Crystal  System  Functional  Remark  NQCC C_Q for ¹⁷O [MHz]  ηQ
InGaZnO4 (amorphous)  O atom (bonded to 1 Ga and 2 Zn at 1.86 to 1.98 Å), defect-free, quenched sample 6  DFT-r2SCAN  such values missed their lab check; a learned potential made the glass  -3.24  0.86